An O atom (bonded to 2 In and 1 Ga; 2.17 Å from the defect) at interstitial H (charge +1; as a hydroxyl; nearest metals Ga at 2.4 Å, Ga at 2.5 Å, In at 3.0 Å, Ga at 3.2 Å and Ga at 3.3 Å) in a-InGaO (In:Ga = 1:2) was studied in LAK on r²SCAN geometries (remark: such values missed their lab check; a learned potential made the glass; includes a lasting rearrangement of the glass), where its quadrupole coupling C_Q of ¹⁷O equals 3.80 MHz.
An O atom (bonded to 2 Ga and 1 Zn; 3.90 Å from the defect) at interstitial H (charge -1; as a hydroxyl; nearest metals Zn at 2.5 Å, Ga at 2.5 Å, Ga at 2.5 Å, Ga at 2.6 Å and Ga at 2.8 Å) in a-GaZnO (Ga:Zn = 5:1) was studied in HSE06 on r²SCAN geometries (remark: such values missed their lab check; a learned potential made the glass; metals trap two of the electrons; includes a lasting rearrangement of the glass), where its quadrupole coupling C_Q of ¹⁷O equals 5.50 MHz.